Calculated properties

compound & system & theory & remark & result \\
\hline
bare amorphous InGaZnO4 & band of the antisymmetric deformation of CH3 bonded to two Zn (2 modes per cell) at the reacting site after the step AlMe2* → AlMe* + Me* (earlier: AlMe3 monomer dissociates at its bond to Me), 1.2 nm² cell & rev-vdW-DF2 & such values missed their lab check in r2SCAN+rVV10; one small patch, and a learned potential made the glass; the product may have lower forms & intensity-weighted mean harmonic frequency 1404 cm⁻¹ \\
non-crystalline Ga$_{2}$O$_{3}$ & Ga atom (bonded to 4 O; 2.46 Å from the defect) at interstitial H (charge +1; as a hydroxyl; nearest metals Ga at 2.4 Å, Ga at 2.5 Å, Ga at 2.5 Å, Ga at 2.6 Å and Ga at 3.0 Å) & r²SCAN & such values missed their lab check; a learned potential made the glass & C_Q (e²qQ/h) of ⁷¹Ga -7.5 MHz; EFG asymmetry parameter η 0.34 \\
reaction Ru(CH2CHCHCH2)(PhEt)* → Ru(PhEt)* + CH2CHCHCH2* on Ru(0001) precovered with 7.5 CO per nm² & 1.59 nm² cell, PhEt: ethylbenzene & r²SCAN+rVV10//rev-vdW-DF2 & the same calculation in rev-vdW-DF2 missed its lab check on clean surfaces' barriers; a lower path may have been missed; only an estimate, as no saddle converged & transition-state level on the energy profile, with the gas-phase reactant as zero -0.35 eV \\
substitutional W on the Cu sublattice at the (211) twin boundary in θ-CuAl$_{2}$ & substituting on the most open Cu site, one solute atom per 0.74 nm² & r²SCAN & not checked against measurements & energy of the segregated solute minus that of the solute on a substitutional site in bulk CuAl$_{2}$ -0.73 eV \\
(0001)-oriented α-Al$_{2}$O$_{3}$ with its surface hydroxylated to 15.3 bridging OH per nm² & C atom (in a molecule with no bond to the surface; bonded to 3 H and C; one of 2 alike) of intact adsorbed SiMe3(NEt2), coverage 0.73 per nm² & HSE06 ΔSCF on r²SCAN+rVV10 geometries & its lab check passed, but had no case like this & binding energy E$_{b}$ of the carbon 1s level with respect to the vacuum level of the surface without adsorbates (calibrated to one measured line) 289.63 eV \\
dissociation of adsorbed CH$_{3}$CH$_{2}$I into adsorbed CH$_{2}$CH$_{2}$I and H on CO-precovered Ir(111) (7.8 CO per nm²) & 1.03 nm² cell & rev-vdW-DF2 & not checked against measurements; the layer rearranges into a higher form than its reference, and a lower one may exist & ΔE$_{rxn}$ (species adsorbed separately) 0.62 eV \\
reaction iPr-amd* → CH3CH(CH3)NCCH3* + CH3CH(CH3)N* on Ni/Si-terminated NiSi(010) (axes b < a < c) & iPr-amd: N,N'-diisopropylacetamidinate & optB88-vdW//rev-vdW-DF2 & not checked against measurements & ΔE$_{rxn}$ (species adsorbed separately) -0.82 eV \\
a-In-Ga-O (cation ratio In:Ga = 1:5) & O atom (bonded to 1 In and 2 Ga; 3.74 Å from the defect) at an O vacancy holding two H (charge 0; as two H on metals; the missing O was bonded to 1 In and 2 Ga; nearest metals Ga at 1.6 Å, Ga at 2.1 Å, In at 2.4 Å, Ga at 3.2 Å and Ga at 3.6 Å) & LAK on r²SCAN geometries & such values missed their lab check; a learned potential made the glass & oxygen-17 quadrupolar coupling C_Q 5.39 MHz \\
clean nickel (111) surface & reaction NH3 → NH2* + H* (dissociative adsorption), 0.83 nm² cell & transition-state theory on RPBE//r²SCAN+rVV10 & r2SCAN+rVV10 missed its lab check on barriers & log10 of the rate constant in s⁻¹ from the adsorbed state at 400 °C 2.6 \\
glassy TiSi$_{2}$O$_{6}$ & one N2 molecule, at one cell's bottleneck, in a ring of 3 Ti, 4 Si and 7 O atoms, centred 2.21 Å from the nearest atom of the undisturbed glass, closest contact N to O 2.49 Å & rev-vdW-DF2 on r²SCAN+rVV10 geometries & not checked against measurements; a learned potential made the glass & energy barrier for permeation from the gas phase to the highest saddle point on the most favourable path through the glass 1.36 eV; activation energy for diffusion, from the most stable site to the top of the easiest path through the glass 1.46 eV \\
clean p(2×2)-reconstructed Ge(100) surface with asymmetric (buckled) dimers after uptake of 6.3 I atoms/nm² & removal of one surface atom as GeI(g), 1.28 nm² cell & RPBE//r²SCAN+rVV10 & not checked against measurements; an upper bound & energy of removal at the most favourable site found, using surface ligands where any are needed 2.43 eV \\
gaseous CHClBr & name: bromochloromethyl radical & binary-encounter-Bethe (BEB) theory on G0W0 levels//ωB97X-D3(BJ) & not checked against measurements & electron energy at the peak of the ionisation cross section 66 eV \\